DFT results

## L10 NiZn (P4/mmm), (110) slab, 7.7 Å film
GGA-PBE results
surface formation energy: 1.64 J/m²